DFT results

With DFT-r2SCAN, we obtain for ScAlV2O8 in I-4m2, no. 119 (remark: doubtful: two programs disagree under PBEsol) an alloy formation enthalpy from the I41/amd parent compounds ScVO4 and AlVO4 of 76.19 meV per atom.